Simulation summary

Calculations on thermal-mode ALD of Al3Ta, step 1 TaBr5, step 2 AlCl3, step 3 H2, on the Al-terminated Al3Ta(110) growth surface (doses: 10 Pa for 2 s then 100 Pa for 10 s then 100 Pa for 10 s, with 5 s purges) with a mean-field microkinetic model on r2SCAN+rVV10//rev-vdW-DF2 (worse than guessing on published processes) (remark: this model missed its lab check; saturation is unsure, as dense layers rebuild the surface; no growth of Al3Ta, with solid Ta3Br7 favoured; that may be false, as this functional puts deposition too far uphill) yield a net Al deposition per ALD cycle at 200 °C of 0.00 atoms/nm² and a net Ta deposition per ALD cycle at 200 °C of 0.00 atoms/nm².

Calculations on the etch step (*O)2SiF2 + HF(g) → (*O)SiF3 + *OH (HF breaking the Si-O back bond) on F-covered SiO2(0001) (α-quartz, 9.7 F/nm²) (1.44 nm² cell) with r2SCAN+rVV10 (remark: charges from the smooth valence density) yield a total Bader charge Q of the gas-derived atoms in the TS structure of -0.09 e and a sum of the Bader charges of the atoms from the gas phase (products adsorbed) of -0.14 e.

Calculations on an Al atom (bonded to 4 O at 1.71 to 1.81 Å; 2.5 Å from the defect's centre; 4.2 Å into the amorphous Al2O3 from the interface at the N face (000-1) of Al0.25Ga0.75N) at an O vacancy (charge +1; spin moment 1 μB; 3.2 Å into the amorphous Al2O3 from the interface at the N face (000-1) of Al0.25Ga0.75N) in a stack of Al2O3 on (0001)-oriented Al0.25Ga0.75N with HSE06 ΔSCF (remark: atoms' shifts narrowly missed their lab check; one small model of the interface; the glass has partly ordered; the mean of any spin-split line; the frozen core made Al's shifts 12% off in test molecules) yield an Al 2p BE shift vs. the same atom without the defect of 0.18 eV.

Calculations on solid Sb4O6 (SMILES [O]1[Sb]2[O][Sb]3[O][Sb]1[O][Sb]([O]2)[O]3) (molecular crystal, space group Fd-3m, 2 formula units per primitive cell) with r2SCAN-D4//rev-vdW-DF2 (remark: the same calculation in rev-vdW-DF2 missed its lab check on differences between like compounds) yield a static sublimation energy without vibrational contributions of 216.2 kJ mol⁻¹, a heat of sublimation at 298 K of 212.9 kJ mol⁻¹ and a D4 dispersion contribution to the static sublimation energy of 77.2 kJ mol⁻¹.

Calculations on an O atom (bonded to 2 In, 1 Ga and 1 Zn; 3.91 Å from the defect) at an O vacancy (charge +2; the missing O was bonded to 1 In and 2 Ga; nearest metals Ga at 2.2 Å, In at 2.6 Å, Ga at 3.0 Å, Zn at 3.4 Å and In at 3.5 Å) in amorphous 1:3:2 indium-gallium-zinc oxide with LAK on r2SCAN geometries (remark: such values missed their lab check; a learned potential made the glass; includes a lasting rearrangement of the glass) yield a ¹⁷O quadrupolar coupling constant C_Q of -2.73 MHz.

With r2SCAN with HSE06 band edges + a polaron self-interaction correction, we obtain for Pt incorporated on the In sublattice in indium gallium zinc oxide (R3m, no. 160) (remark: such peaks were too low in GaN) an emission peak energy for radiative hole capture in charge state 0 of 1.38 eV.

Calculations on an adlayer of Me-amd on Co/Si-terminated CoSi(100) (1.56 nm² cell, Me-amd: N,N'-dimethylacetamidinate) with optB88-vdW//rev-vdW-DF2 (remark: not checked against measurements; at best metastable in rev-vdW-DF2; a forced packing, past saturation) yield an adlayer energy of formation normalized per adsorbate, 4.5 adsorbates per nm², reference gases CH4, NH3 and H2 of 3.53 eV.

With HSE06 + Boltzmann transport with a constant mean free path, we obtain for intermetallic Li2AuIn (F-43m, no. 216) (r2SCAN structure) (remark: the same calculation in r2SCAN missed its lab check) an apparent carrier conc. n_Hall at 295 K (from magnitude of avg. RH) of 9.80 ×10²² cm⁻³ and a Hall mobility μH at 295 K per nanometer of mean free path of 0.653 cm²/(V s).

Calculations on a C atom (in C4H12NSi; bonded to 2 H, N and C; one of 2 alike) of the adsorbed product of the step N-H* + SiH2(NEt2)2 → N-SiH2(NEt2)* + HNEt2 on β-Si3N4(0001) with 6.0 NH2 and 6.0 NH per nm² (coverage 0.67 per nm²) with r2SCAN on r2SCAN+rVV10 geometries (remark: the product may have lower forms) yield a Bader charge on C in the ground state of 0.37 e, a Bader charge on C in the core-hole state, including the charge of the hole of -0.76 e, a number of electrons gained by the adsorbate on core-hole formation from Bader analysis, which overestimates the charge transfer of 0.08 and an initial-state C 1s CLS range over like atoms (max − min) of 0.17 eV.

Calculations on an In atom (with a share of the trapped electrons; neighbours O at 2.14, 2.15, 2.19, 2.25 and 2.41 Å; nearest metal In at 2.85 Å; 1.7 Å from the defect) at an O vacancy (charge 0; the missing O was bonded to 2 In, 1 Ga and 1 Zn; nearest metals In at 1.5 Å, In at 1.7 Å, Ga at 2.3 Å, Zn at 2.9 Å and Ga at 3.4 Å) in amorphous 3:1:2 indium-gallium-zinc oxide with HSE06 ΔSCF on r2SCAN geometries (remark: not checked against measurements; a learned potential made the glass; includes a lasting rearrangement of the glass) yield an In 3d core-level shift (CLS) from the mean In binding energy in the pristine film of -0.35 eV.

Calculations on Si3Ge (P-4m2) with Te on 2.08% of the Si sites (7.5×10²⁰ cm⁻³) (ordered alloy, periodic array of neutral dopants, site beside 2 Si and 2 Ge, at the undoped r2SCAN lattice, site symmetry mm2, no spin-orbit coupling) with HSE06 on r2SCAN geometries (remark: this method missed its lab check; another form is close in energy, and other methods may prefer it) yield a Drude effective mass of the dopant-free host with as many conduction electrons, modelled with rigid bands of 0.446 mₑ and a bare plasma frequency ωp of the pristine host under rigid-band n-type doping to the same carrier density of 2.16 eV.

With B3LYP-D4/C-PCM, we obtain for the first transition state in the aqueous oxidation of the Si-Si bond of SiHF-Si on an edge of a ten-atom cage cut from silicon and capped with H, as on a (100) face (a cluster model of silicon) by H2O2 (3 further explicit waters, etchant at 1 mol/L, multistep oxidation; at this point: Si-O forms and H transfer) a Si(central)–Si(leaving) bond length of 2.365 angstrom, a magnitude of the imaginary wavenumber of 353 cm⁻¹, a bond-forming Si–O distance of 2.010 angstrom and an angle θ between the incipient bond and the bond to the leaving group (LG) of 86 deg.